DFT results

formula & system & theory & remark & isotropic ⁸⁹Y hyperfine coupling a [MHz] & axial ⁸⁹Y hyperfine coupling b (A∥ = a + 2b) [MHz] \\
\hline
anatase O2Ti & (H_i + Y_Ti) complex, charge +1, spin 1/2, about Cs symmetry, nucleus: Y with 6 O at 2.14 to 2.34 Å, part of the defect, 2.34 Å from the atom with the most spin & r²SCAN on HSE06 geometries & a lower, rearranged state exists; the isotropic part lacks core polarization & 5.06 & -0.44 \\